{"formula": "Pa2N2S", "sg": "P-3m1", "xc": "r2SCAN meta-GGA", "magnetic moment per atom [μB per atom]": 0.0}
{"formula": "sodium cerium protactinium telluride Na4Ce3PaTe8", "sg": "R-3m", "xc": "r2SCAN+rVV10", "magnetic moment per atom [μB per atom]": 0.3}